DFT results

crystal  symmetry  theory  average distance between Zr and its 9 nearest neighbours [angstrom]
orthorhombic HfO4Zr  Pmn2_1, orthorhombic  r²SCAN  2.271